Simulation summary

Task: estimate the r²SCAN+rVV10//rev-vdW-DF2 result for Mo(321) precovered with 7.2 C per nm², with adsorbed Mo(N(CH₃)₂)4 (surface cell area 1.67 nm²) (remark: the same calculation in rev-vdW-DF2 missed its lab check on clean surfaces; the surface itself rearranges; an adsorbed state may be short-lived).
Answer: energy of adsorption (negative = exothermic) -4.94 eV

Q: What does r²SCAN+rVV10//rev-vdW-DF2 give for CH3OH adsorbed on Ru(0001) precovered with 2.9 tmm per nm² (1.02 nm² cell, tmm: trimethylenemethane) (remark: the same calculation in rev-vdW-DF2 missed its lab check on clean surfaces)?
A: The energy of adsorption (negative = exothermic) is -0.31 eV.